{"formula": "indium arsenate (InAsO4)", "sg": "I4_1/amd", "case": "(110) surface, 9.7 Å film", "xc": "HSEsol", "calculated band gap [eV]": 3.56}
{"formula": "Nb2W2Mo", "sg": "Fmm2", "case": "(010) surface, 9.0 Å film", "xc": "HISS", "calculated band gap [eV]": 0.00}
{"formula": "Cu3ZnAl2", "sg": "Imma", "case": "(001) surface, 6.3 Å film", "xc": "r²SCAN+rVV10", "calculated band gap [eV]": 0.00}
{"formula": "Ca4GeS5", "case": "(100) thin film, about 9 Å thick (on the ordered crystal's own axes)", "xc": "HSEsol", "calculated band gap [eV]": 2.87}
{"formula": "Ag5Te2Se", "sg": "C2/c", "case": "(110) surface, 8.7 Å film", "xc": "HSE03", "calculated band gap [eV]": 0.16}
{"formula": "Ag5Cu", "sg": "Amm2", "case": "(010) surface, 7.0 Å film", "xc": "HSE12", "calculated band gap [eV]": 0.00}
{"formula": "Mg2MnI6", "sg": "P-31m", "xc": "PBEsol+DMFT", "calculated band gap [eV]": 3.94}
{"formula": "Nb2Cu", "case": "(001) thin film, about 9 Å thick, with V for the outermost Nb", "xc": "HSE06", "calculated band gap [eV]": 0.00}
{"formula": "Ag3CuIn3", "sg": "P63/mmc", "xc": "HSE06", "calculated band gap [eV]": 0.00}
{"formula": "wurtzite BP", "sg": "P63mc", "case": "(10-10) surface, 11.0 Å film", "experimental value": "bulk BP (F-43m): band gap 2.0 eV (298 K)", "xc": "HSE06@PBE", "calculated band gap [eV]": 1.33}
{"formula": "Y2Ag2Sn", "sg": "P4/mbm", "case": "(100) surface, 15.2 Å film", "xc": "MS0", "calculated band gap [eV]": 0.00}
{"formula": "Ir6Zn5Ge", "sg": "Cmmm", "case": "(010) surface, 19.1 Å film", "xc": "HSE06", "calculated band gap [eV]": 0.00}
{"formula": "Ti2As", "sg": "I4/mmm", "case": "(001) surface, 14.1 Å film", "xc": "optB88-vdW", "calculated band gap [eV]": 0.00}
{"formula": "La3Al3Si", "sg": "Imm2", "xc": "HSE12+SOC", "calculated band gap [eV]": 0.00}
{"formula": "half-Heusler MgPdSb", "case": "(110) surface, 15.5 Å film", "xc": "HISS", "calculated band gap [eV]": 0.00}
{"formula": "Ag2ClF2", "sg": "Fddd", "case": "(001) surface, 4.7 Å film", "xc": "HSE06", "calculated band gap [eV]": 0.00}